Simulation summary

Within r²SCAN+D3(BJ), SeO2 in P42/mbc (-3% biaxial strain in the (001) plane) is found to have a lowest optical phonon at the zone centre (negative if imaginary) of 46.79 cm⁻¹.

SrMgCo<sub>2</sub>Si<sub>2</sub> in P-3m1 was studied in HSEsol (remark: doubtful), where its lowest optical phonon at the zone centre (negative if imaginary) equals 102.9 cm⁻¹.

Within DFT (PBEsol), ordered Si<sub>0.5</sub>Ge<sub>0.5</sub> in P6<sub>3</sub>mc (+1% biaxial strain in the (10-10) plane) is found to have a lowest optical phonon at the zone centre (negative if imaginary) of 61.81 cm⁻¹.

Within rVV10, TaWTi<sub>2</sub>S<sub>8</sub> in P3m1 is found to have a lowest optical phonon at the zone centre (negative if imaginary) of 14.65 cm⁻¹.

Ca<sub>3</sub>Be<sub>2</sub>Cu<sub>2</sub>As<sub>4</sub> in P-3m1 was studied in r2SCAN meta-GGA, where its lowest optical phonon at the zone centre (negative if imaginary) equals 57.30 cm⁻¹.

1T-platinum disulfide was studied in HSE06+D3, where its lowest optical phonon at the zone centre (negative if imaginary) equals 327.9 cm⁻¹.

Within SevenNet-l3i5+D3(BJ) (machine-learned potential), Sb<sub>2</sub>Se<sub>2</sub>Te in R3m (+2.4% uniaxial strain along [1-100]) is found to have a lowest optical phonon at the zone centre (negative if imaginary) of 38.68 cm⁻¹.

Sc<sub>4</sub>Ga<sub>3</sub>N<sub>7</sub> in R3m was studied in DFT (PBEsol), where its lowest optical phonon at the zone centre (negative if imaginary) equals 73.86 cm⁻¹.

Within DFT (PBEsol), ordered Sc<sub>0.25</sub>In<sub>0.5</sub>Al<sub>0.25</sub>N in R-3m (at 8 GPa) is found to have a lowest optical phonon at the zone centre (negative if imaginary) of 101.0 cm⁻¹, a mean lattice thermal conductivity at 300 K of 10.86 W/(m K), a lattice thermal conductivity across the c axis at 300 K of 11.81 W/(m K), a lattice thermal conductivity along the c axis at 300 K of 8.956 W/(m K) and a mean lattice thermal conductivity at 300 K with a single isotope of each element of 10.87 W/(m K).

SrAgSn in P63/mmc was studied in HSE06 hybrid DFT, where its lowest optical phonon at the zone centre (negative if imaginary) equals 29.22 cm⁻¹.

Sr<sub>2</sub>PbS<sub>4</sub> in P2<sub>1</sub>/m was studied in r2SCAN meta-GGA, where its lowest optical phonon at the zone centre (negative if imaginary) equals -80.31 cm⁻¹, its mean electronic relative permittivity equals 5.188 and its long-wavelength refractive index (mean over directions) equals 2.278.

Within r²SCAN+D3(BJ), TiSnS<sub>2</sub>Se<sub>2</sub> in Pm (at 6 GPa) is found to have a lowest optical phonon at the zone centre (negative if imaginary) of 54.62 cm⁻¹.

V<sub>2</sub>Ru<sub>3</sub>Zn in P4/mmm (-0.8% uniaxial strain along [001]) was studied in r2SCAN meta-GGA, where its lowest optical phonon at the zone centre (negative if imaginary) equals 120.0 cm⁻¹.

AgCuSb in F-43m (-4.5% biaxial strain in the (001) plane) was studied in BEEF-vdW, where its lowest optical phonon at the zone centre (negative if imaginary) equals 74.39 cm⁻¹.

TiW<sub>2</sub>Nb<sub>3</sub>C<sub>3</sub> in R3 was studied in DFT (PBEsol), where its lowest optical phonon at the zone centre (negative if imaginary) equals 143.8 cm⁻¹, its resistivity from phonons at 300 K (in the basal plane) equals 25.08 μΩ cm, its resistivity from phonons at 300 K (along c) equals 22.61 μΩ cm, its electron-phonon coupling constant λ equals 0.303 and its electrons' mean free path at 300 K equals 7.576 nm.

Within r2SCAN meta-GGA, Cr<sub>3</sub>Ge in Pm-3n (-4.5% biaxial strain in the (111) plane, other dimensions held) is found to have a lowest optical phonon at the zone centre (negative if imaginary) of 185.0 cm⁻¹.

SnGe3STe3 in Pm was studied in r2SCAN meta-GGA, where its lowest optical phonon at the zone centre (negative if imaginary) equals 53.95 cm⁻¹.

Within DFT (PBEsol), Na6OTe2 in P-3m1 is found to have a lowest optical phonon at the zone centre (negative if imaginary) of 40.17 cm⁻¹, a mean electronic relative permittivity of 5.086, a long-wavelength refractive index (mean over directions) of 2.255 and a birefringence (extraordinary less ordinary index) of 0.044.

Within r2SCAN meta-GGA, Al5As4Sb in R3m is found to have a lowest optical phonon at the zone centre (negative if imaginary) of 47.36 cm⁻¹.

Within DFT (PBEsol), ordered Cd<sub>0.2</sub>Hg<sub>0.8</sub>Se<sub>0.2</sub>Te<sub>0.8</sub> in R3m is found to have a lowest optical phonon at the zone centre (negative if imaginary) of 16.78 cm⁻¹.

Within SevenNet-l3i5 (machine-learned potential), Mn<sub>6</sub>N in P-31m (-0.8% biaxial strain in the (0001) plane) is found to have a lowest optical phonon at the zone centre (negative if imaginary) of 72.91 cm⁻¹.

Within DFT (PBEsol), hexagonal CsKPdGe2 in #187 is found to have a lowest optical phonon at the zone centre (negative if imaginary) of 10.54 cm⁻¹.

ordered Cd<sub>0.5</sub>Hg<sub>0.25</sub>Zn<sub>0.25</sub>Te in P-4m2 was studied in r2SCAN meta-GGA, where its lowest optical phonon at the zone centre (negative if imaginary) equals 20.50 cm⁻¹ and its lattice thermal conductivity across the c axis at 300 K equals 1.742 W/(m K).

Within HSE06 hybrid DFT, TaRhNiCu in I-4m2 is found to have a lowest optical phonon at the zone centre (negative if imaginary) of 143.5 cm⁻¹.

Within r2SCAN meta-GGA, Cd2C3 in C2/m (on the lattice of Mg2C3) is found to have a lowest optical phonon at the zone centre (negative if imaginary) of 96.96 cm⁻¹.

Within HSE06 hybrid DFT, Rb<sub>2</sub>CsNbO<sub>4</sub> in I-42m is found to have a lowest optical phonon at the zone centre (negative if imaginary) of 48.69 cm⁻¹.

ordered Ta<sub>0.5</sub>Nb<sub>0.5</sub>Co<sub>3</sub> in Fm-3m was studied in DFT (PBEsol), where its lowest optical phonon at the zone centre (negative if imaginary) equals 97.25 cm⁻¹, its electron-phonon coupling constant λ equals 0.186 and its electrons' mean free path at 300 K equals 9.709 nm.

Within r2SCAN meta-GGA, MgScNO in Pmma is found to have a lowest optical phonon at the zone centre (negative if imaginary) of 130.8 cm⁻¹, a mean lattice thermal conductivity at 300 K of 37.74 W/(m K) and a mean lattice thermal conductivity at 300 K with a single isotope of each element of 38.43 W/(m K).

CsNaSn<sub>2</sub>O<sub>3</sub> in C2 was studied in MACE-MPA-0 (machine-learned potential), where its lowest optical phonon at the zone centre (negative if imaginary) equals 12.23 cm⁻¹.

Within DFT (PBEsol), ScMnAsO in P4/nmm (+1% biaxial strain in the (001) plane) is found to have a lowest optical phonon at the zone centre (negative if imaginary) of 75.72 cm⁻¹.

RhCuGa<sub>2</sub> in I-4m2 was studied in DFT (PBEsol), where its lowest optical phonon at the zone centre (negative if imaginary) equals 89.96 cm⁻¹.

Within MACE-MPA-0 (machine-learned potential), BaSr2CdTe4 in P2/m is found to have a lowest optical phonon at the zone centre (negative if imaginary) of -57.09 cm⁻¹.